{"compound": "La5Si2P2", "space_group": "Cmce", "method": "r2SCAN+rVV10", "plasma energy [eV]": 1.83, "Fermi velocity v_F (rms) [×10⁵ m/s]": 2.01, "ρ_0λ product [×10⁻¹⁶ Ω m²]": 31.6, "lowest free-carrier plasma energy [eV]": 1.66, "ω_p,max [eV]": 1.97, "ρ_0λ along the best axis [×10⁻¹⁶ Ω m²]": 27.6}
{"compound": "Ca3Cu4Si2", "space_group": "C2/m", "method": "r²SCAN", "unscreened plasma energy of the conduction electrons [eV]": 3.28, "unscreened plasma energy (minimum over polarisation directions) [eV]": 1.83, "lowest volume plasmon energy E_p [eV]": 12.62, "Q_LSP (−ε′/ε″) at 633 nm": 0.13, "solar absorptivity of the opaque material [%]": 42, "fraction of daylight transmitted by a 10-nm-thick film [%]": 30}
{"compound": "LaPd7Bi2", "space_group": "I4/mmm", "method": "r²SCAN", "λ_dip (reflectance) [nm]": 740, "dip reflectivity R_dip [%]": 50}
{"compound": "Ba3Pd4In4", "space_group": "Immm", "method": "r²SCAN", "abs. cross section per particle volume (small sphere in water, 400–700 nm) [μm²/μm³]": 17, "abs. cross section per particle volume (small sphere in water, 700–1350 nm) [μm²/μm³]": 6.6}